Simulation summary

Task: estimate the HSE06 with spin–orbit coupling result for the interface of Ge with Al$_{0.1875}$Ga$_{0.8125}$As$_{0.75}$Sb$_{0.25}$, strained to GaAs (110) (remark: this method failed a lab check: barrier for electrons).
Answer: band offset CBM(Al$_{0.1875}$Ga$_{0.8125}$As$_{0.75}$Sb$_{0.25}$) − CBM(Ge) 0.196 eV